Computed values

With HISS, we obtain for In2Ga4AlP7 (Imm2) a calculated band gap of 2.4 eV.

Calculations on Ag2PdS2 (Cmc21) (on the lattice of Na2PdS2) with r2SCAN yield a calculated smallest direct gap of 0.774 eV.

With LDA, we obtain for CdZnOS (P4/nmm) a calculated band gap of 0.0 eV.

Calculations on rutile stannic oxide (P4_2/mnm) (uniaxial [110] strain of -4.5%) with GLLB-SC yield a calculated smallest direct gap of 3.415 eV. Experimentally, SnO2 (P42/mnm) has a band gap of 3.5 eV (n-type electrode).